First-principles data

[SOGGA] AuCu2S2 [I4/mmm]: density of states within about 0.2 eV of the Fermi energy = 0.195 states/eV per atom
[r2SCAN meta-GGA] CdSiCl6 [R-3]: E_f = -1.15 eV atom⁻¹
[HSE06 hybrid DFT] calcium mercury arsenide Ca₃Hg₂As₄ [C2/m, monoclinic]: V/N = 24.2 Å3/atom
[r2SCAN+D3(BJ)] AsSe₂ [C2/m, monoclinic], P = 8 GPa: first-shell Se bond distance (max.) = 2.630 Å, volumetric strain = -21.87 %
[DFT-LDA] VIrRhCo [Pmmm]: density of states within about 0.2 eV of the Fermi energy = 0.611 states/eV per atom, Fermi-surface average of v_F = 4.212 10⁵ m/s
[DD-RSH-CAM] CaMgGe2P4 [I-4], on the lattice of CaMgSi2P4: calculated min. direct gap = 1.412 eV
[MACE-MPA-0 (machine-learned potential)] Ta-Mn-Al compound Ta₂Mn₃Al [Cmmm, orthorhombic], +2.4% (001) biaxial strain: strain energy E_s = 17.62 meV per atom, average in-plane normal stress (+ tensile, − compressive) = 8.179 GPa
[GAM] Ta-W-V compound Ta₅WV₄ [P4/mmm, tetragonal]: density of states within about 0.2 eV of the Fermi energy = 1.500 states/eV per atom
[SevenNet-l3i5 (machine-learned potential)] TaZnAl2 [I4/mmm]: E_f = -0.21 eV atom⁻¹
[PET-OMat-S (machine-learned potential)] Ga₂In₂As₃Sb [P3m1, trigonal]: V/N = 28.3 Å3/atom
[DFT (PBEsol)] lead zinc mercury telluride Pb₃ZnHg₂Te₆ [Cmmm, orthorhombic]: E_f = -0.19 eV atom⁻¹
[r2SCAN meta-GGA] Rh-Sn compound RhSn₂ [I4/mcm, tetragonal], +1% (001) biaxial strain: lattice constant a = 6.501 Å, unit-cell parameter c = 5.680 Å, theoretical density = 9.416 g/cm3, mean nearest-neighbour distance = 2.819 Å, shortest center-to-vertex distance in the Rh coordination polyhedron = 2.819 Å, first-shell Rh bond distance (max.) = 2.840 Å [experimental value: unstrained RhSn2 (CoGe2 type): density = 9.39 g/cm³ (low-temperature form); unstrained RhSn2 (CuAl2 type (C16), I4/mcm): a = 6.41, c = 5.65 Å]
[DFT (PBEsol)] Ag₂Cu₂AlInGa₂Se₄Te₄ [C2, monoclinic], -1% (100) biaxial strain: strain energy E_s = 1.621 meV per atom, average in-plane normal stress (+ tensile, − compressive) = -0.945 GPa
[HSE06+D3(BJ)] C₃₂H₂₂Br₂O₂ [P1̄, triclinic]: calculated E_gap = 3.74 eV
[DFT-LDA] Ni-In-Sn compound Ni₃In₂Sn₃ [R3̄m, rhombohedral]: lowest Γ-point phonon frequency excluding acoustic modes (imaginary reported as negative) = -98.14 cm^-1
[DFT-LDA] SbGaN2 [P-3m1], on the lattice of AlGaN2: density of states within about 0.4 eV of the Fermi energy = 0.145 states/eV per atom
[r2SCAN meta-GGA] yttrium indium aluminum nitride Y₂InAlN₄ [C2/m, monoclinic]: hole conductivity effective mass (directional harmonic mean) = 0.720 m_0, polycrystalline shear modulus in the Voigt-Reuss-Hill approximation = 88.22 GPa, Hill-averaged Young's modulus = 228.2 GPa, Poisson's ratio ν_H in the Hill approximation = 0.293, polycrystalline longitudinal elastic wave velocity v_l = 6.965 km s⁻¹
[AM05] In₄AlP₃Sb₂ [I4̄m2, tetragonal]: calculated E_gap = 0.27 eV
[HSEsol] Sc-Rh-Zn-Pb compound Sc₂Rh₄ZnPb [R3̄m, rhombohedral]: calculated E_gap = 0.00 eV
[r2SCAN+rVV10] Sn₃Sb₆Te₁₁Se [Cm, monoclinic]: V/N = 32.2 Å3/atom
[HSE06 hybrid DFT] In₄AlNSb₄ [R3m, rhombohedral]: E_f = 0.14 eV atom⁻¹
[HSE06 hybrid DFT] TiTaPt₂AlCu₃ [Pmm2, orthorhombic]: calculated E_gap = 0.00 eV
[HSEsol] nickel cobalt silicide Ni₂CoSi [F4̄3m, cubic]: calculated E_gap = 0.00 eV
[DFT (PBEsol)] BaRhBiO6 [P-31m]: density of states within about 0.4 eV of the Fermi energy = 0.335 states/eV per atom, energy relative to the ordered P312 structure = 4.001 meV per atom
[PBEsol+DMFT] Sc3RuGa3Ge2 [P-62m]: highest long-lived on-site d-electron moment in the paramagnetic (PM) phase = 0.000 Bohr magnetons, largest instantaneous d-shell magnetic moment = 1.438 Bohr magnetons, quasiparticle mass renormalisation = 1.020
[HSE06 hybrid DFT] Hf-Fe-Pd compound HfFePd₆ [P4/mmm, tetragonal] (remark: not the ground state): spin polarisation in the vicinity of the Fermi level = -6.00 %, maximum site-projected spin moment = 3.913 Bohr magnetons
[r2SCAN+D3(BJ)] In3B3N4P2 [Amm2]: first-shell N bond distance (max.) = 1.600 Å
[DFT (PBEsol)] B8 MgTe, +4.5% (0001) biaxial strain: hole conductivity effective mass (directional harmonic mean) = 0.221 m_0, strain energy E_s = 30.36 meV per atom, average in-plane normal stress (+ tensile, − compressive) = 3.946 GPa
[r2SCAN meta-GGA] Sr₃Cu₂Fe₂O₅S₂ [I4/mmm, tetragonal], biaxially strained by +2% in the (001) plane, cell otherwise fixed: mean nearest-neighbour distance = 2.240 Å, shortest center-to-vertex distance in the Cu coordination polyhedron = 2.421 Å, first-shell Cu bond distance (max.) = 2.421 Å
[HSE06 hybrid DFT] Sc-Pt-Pd-Zn compound Sc₄PtPd₂Zn [R3̄m, rhombohedral]: V/N = 18.1 Å3/atom
[DFT-LDA] CS2 [Cmce], at 2 GPa: V/N = 19.1 Å3/atom
[AM05] yttrium scandium sulfide Y₃ScS₄ [Pm3̄m, cubic]: density of states within about 0.4 eV of the Fermi energy = 0.457 states/eV per atom